First-principles data

r²SCAN+rVV10 predicts that HfCu2Cs2Se4 [C222, No. 21] has a ρ of 5.87 g/cm3, a formation energy ΔE_cp relative to the most competing phases of 5 meV atom⁻¹ and an atomization energy per atom of 4.20 eV/atom.

r²SCAN+rVV10 gives Ni3Cs2S4 [P63/mmc, No. 194] a ρ of 4.33 g/cm3, a formation energy ΔE_cp relative to the most competing phases of -96 meV atom⁻¹ and an atomization energy per atom of 4.08 eV/atom.

r²SCAN+D4 gives CICl4 [I4/mmm, No. 139] a ρ of 2.21 g/cm3 and a formation energy ΔE_cp relative to the most competing phases of 104 meV atom⁻¹.

PBEsol predicts that CuRa2AsF2 [R3m, No. 160] has a ρ of 7.43 g/cm3 and an electronic DOS g(E_F) of 0.00 per eV per atom.

r2SCAN gives Be2RhNi [Fm-3m, No. 225] a ρ of 7.75 g/cm3, a formation energy ΔE_cp relative to the most competing phases of -18 meV atom⁻¹, an atomization energy per atom of 5.03 eV/atom and an electronic DOS g(E_F) of 0.27 per eV per atom.

r2SCAN gives AlPO4 [P21, No. 4] a ρ of 2.20 g/cm3, a formation energy ΔE_cp relative to the most competing phases of 10 meV atom⁻¹ and an atomization energy per atom of 5.91 eV/atom. In the lab, AlPO4 (berlinite, P3121) shows a density of 2.56 g/cm³.

r²SCAN+D4 gives TiAs2O7 [C2, No. 5] a ρ of 4.10 g/cm3 and a formation energy ΔE_cp relative to the most competing phases of -41 meV atom⁻¹.

r2SCAN gives Ti4CuH5 [I-4m2] a ρ of 4.72 g/cm3, a formation energy ΔE_cp relative to the most competing phases of 33 meV atom⁻¹, an atomization energy per atom of 3.84 eV/atom and an electronic DOS g(E_F) of 0.44 per eV per atom.